Calculated properties

1. GeHf₂O₈Pb [Cmm2], cell parameters taken from Hf₂SnGeO₈: AM05 calculated smallest direct gap 1.620 eV
2. TiAu₃ intermetallic [Pm3̄m]: DFT-PBEsol (remark: without LO-TO splitting) top optical phonon 166 cm-1
3. MgY₂Al intermetallic [Fm3̄m]: DFT-PBEsol volume 24.2 Å³/atom
4. TiW₂Al₂ intermetallic [P4/mbm]: DFT-PBEsol volume 15.2 Å³/atom
5. La₂Mn₂O₃Te₂ [Immm]: hybrid DFT (HSE06) calculated smallest direct gap 2.530 eV, largest spin moment on one atom 4.230 μB
6. TaNiCo4 [F-43m]: DFT (r2SCAN) (remark: doubtful) volume 11.9 Å³/atom
7. barium cadmium fluoride BaCdF₄ [Cmc2₁]: DFT (r2SCAN) volume 17.1 Å³/atom
8. hafnium yttrium boride HfYB₄ [Pmmm]: DFT-PBEsol bulk modulus 213 GPa
9. CaAu2Si [R-3m]: DFT-PBEsol volume 20.6 Å³/atom
10. Br₃I₂NbRb₂Se [Fmm2]: DFT-PBEsol (remark: doubtful) mean electronic relative permittivity 5.300, long-wavelength refractive index (mean over directions) 2.302
11. LiMg3Ge8 [R-3m]: DFT-PBEsol (remark: without LO-TO splitting) top optical phonon 339 cm-1
12. ordered Zn₀.₂Cd₀.₈S₀.₂Se₀.₂Te₀.₆ [Cm]: hybrid DFT (HSE06) calculated band gap 1.27 eV